First-principles data

compound, symmetry, functional, conduction-band effective mass [mₑ]
Hf2(CN2)N2, P-3m1, "r2SCAN, without spin-orbit coupling, over all directions", 0.90
Sr2OBr2, "Ibam, orthorhombic", "r2SCAN, without spin-orbit coupling, over all directions", 0.37
MgGa2O4, Imma, HSE06 with spin-orbit coupling where it matters, 0.31
InZrSe3, R-3, "r2SCAN, without spin-orbit coupling, over all directions", 0.70